compound	case	method	remark	result
α-cristobalite SiO2(101) with 4.9 single silanols per nm²	reaction O-H* + GeH4 → O-GeH3* + H2 (first ligand exchange), 1.63 nm² cell	r2SCAN+rVV10	not checked against measurements	adsorption energy before reaction (negative if bound) -0.23 eV; reaction energy (from the separated reactants to the separated products) -0.21 eV; reaction energy (from the separated reactants to the adsorbed products, before desorption) -0.27 eV; desorption energy of the gaseous product 0.06 eV
Ge(100)-(2×1), with one F on each dimer atom	etch step (*Ge)2(*GeF)GeF + HCl(g) → (*Ge)2GeClF + *GeHF (HCl breaking the Ge-Ge dimer bond), 1.28 nm² cell	r2SCAN+rVV10	not checked against measurements	adsorption energy before reaction (negative if bound) -0.36 eV; reaction energy (from the separated reactants to the product) -1.10 eV